- Ni₂GaSnAl in P2/c, superlattice with a 2 + 2 repeat: r2SCAN average distance between Ga and its 11 nearest neighbours 2.720 Å, average distance between Sn and its 11 nearest neighbours 2.785 Å